Calculated properties

r²SCAN gives BaIrZn$_3$ (No. 129) an Ir–Zn nearest-neighbor distance of 2.43 Å and a Ba–Zn nearest-neighbor distance of 3.44 Å. r²SCAN predicts that YRuPdGe$_2$ (No. 119) has a perceptual lightness L* of 74, an a* of 7, a b* value of 8 and a colour coordinate C* (CIELAB) of 10. r²SCAN predicts that NbNiRu (No. 38) has an elastic tensor component C$_{11}$ of 335 GPa, an elastic tensor component C$_{12}$ of 219 GPa, an elastic tensor component C$_{13}$ of 177 GPa, an elastic tensor component C$_{22}$ of 328 GPa, an elastic tensor component C$_{23}$ of 198 GPa and an elastic tensor component C$_{33}$ of 343 GPa. r²SCAN gives HfGe$_2$ (No. 180) an electron occupation of the 5d subshell per hafnium atom of 3.2, a centroid of the occupied Hf 5d PDOS (E$_F$ = 0) of -2.41 eV, an electron occupation of the 4s subshell per germanium atom of 1.4, a centroid of the occupied Ge 4s PDOS (E$_F$ = 0) of -8.24 eV, an electron occupation of the 4p subshell per germanium atom of 2.7 and a centroid of the occupied Ge 4p PDOS (E$_F$ = 0) of -3.23 eV. r²SCAN gives AgCu$_3$Mn$_4$O$_{12}$ (No. 204) a mean atomic spin moment of manganese including its induced spin density of 2.31 Bohr magnetons. r²SCAN+rVV10 predicts that SmAuBi$_2$ (No. 129) has an average Bader volume of Sm of 19.7 Å^3, an average Bader volume of Au of 23.5 Å^3 and an average Bader volume of Bi of 30.7 Å^3. r²SCAN gives K$_2$Cu$_2$TeO$_6$ (No. 12) a splitting between the top valence band and the next same-spin band of 0.00 eV. r²SCAN predicts that CaYAsS (No. 160) has a modulus of rigidity (G) of 46.7 GPa, a modulus of elasticity in tension of 113 GPa, a Poisson ratio of 0.21, a ρ of 4.04 g/cm^3, an inverse volume compressibility of 66.1 GPa and an elastic anisotropy (universal index) of 0.16. r²SCAN predicts that paraelectric KH$_2$PO$_4$ has a size of the O NMR quadrupolar coupling C$_Q$ of 5.63 MHz and a highest-frequency O NQR line of 1.60 MHz. r²SCAN predicts that the 121Sb Mössbauer spectrum of V$_4$GaC$_2$Sb (No. 187) has a Sb isomer shift relative to InSb of 0.13 mm/s, a signed quadrupole coupling constant (QCC) of Sb of 10.95 mm/s, a main component V$_{zz}$ of the EFG tensor at Sb of -25.0 ×10²¹ V/m² and an EFG asymmetry (Sb) of 0.00. r²SCAN predicts that K4V(CN)6 (P21/c) has a m$_e$* of 2.40 m0. r²SCAN predicts that ordered Ba$_{0.5}$Ca$_{0.5}$Pt$_2$ (No. 216) has an electron occupation of the 5p subshell per barium atom of 5.9, a centroid of the occupied Ba 5p PDOS (E$_F$ = 0) of -13.41 eV, an electron occupation of the 5d subshell per platinum atom of 9.2 and a centroid of the occupied Pt 5d PDOS (E$_F$ = 0) of -3.23 eV.